Task: estimate the HISS + transition-state theory with r2SCAN prefactors result for substitutional hydrogen on an oxygen site (H_O) in amorphous InGaZnO₄ (site mean) (remark: a learned potential made the glass; not checked against measurements; in r2SCAN it would probably ionise first at some sites).
Answer: log10 of the lowest-barrier hop's rate per second (charge +1, H moves among the metals, at 100 °C) -13.6, log10 of the lowest-barrier hop's rate per second (charge +1, H moves among the metals, at 250 °C) -5.9 and log10 of the lowest-barrier hop's rate per second (charge +1, H moves among the metals, at 400 °C) -1.6